Simulation summary

According to HSE06 hybrid DFT, cubic ZrOS (wavelength: 155) has a HSE06 refractive index at 155 nm of 1.93 and a HSE06 birefringence at 155 nm of 0.000.